Compound, Symmetry, Case, Method, Remark, Result
orthorhombic InBi, "Pmmn, #59", -, vdW-DF-cx, -, calculated band gap 0.00 eV
tetragonal Ti₅NbCo₄, "P4/mmm, #123", "(110) facet, t_film = 4.2 Å", optB88-vdW, -, work function 3.70 eV
tetragonal Zn₂SnSe₄, "P4̄2m, #111", "neutral Zn vacancy (V_Zn), 28 atoms per supercell", LAK, -, net spin moment of the cell 2 μB; largest spin moment on one atom 0.322 μB
rhombohedral ScTi₃Co₆Ni₂, "R3m, #160", -, r²SCAN, doubtful, density of states within about 0.4 eV of the Fermi level 0.892 states/eV per atom; spin polarisation near the Fermi level -26.64 %; largest spin moment on one atom 1.613 μB